First-principles data

Task: estimate the PBEsol result for TaSi3C3Sn (space group P3m1).
Answer: density 6.353 g cm⁻³, mean NN distance 1.996 Å, lattice parameter along the a axis 3.155 Å, unit cell dimension c 12.73 Å and mean bond length between the Ta site and its 4 nearest neighbours 2.661 Å

Task: estimate the PBEsol result for TiNbAlC (space group P-6m2) (ordered P-6m2 structure with 33% unlike-atom pairs).
Answer: density 5.366 g cm⁻³ and mean NN distance 2.304 Å